Simulation summary

With HSE06 on r2SCAN geometries, we obtain for a Ga atom (bonded to 5 O; 3.86 Å from the defect) at interstitial H (charge +1; as a hydroxyl; nearest metals Ga at 2.5 Å, Ga at 2.5 Å, In at 2.7 Å, In at 2.7 Å and In at 3.0 Å) in a-InGaZnO<sub>4</sub> model prepared by cooling at 3 K/ps (remark: such values missed their lab check; a learned potential made the glass) a quadrupole coupling C_Q of ⁷¹Ga of -20.7 MHz.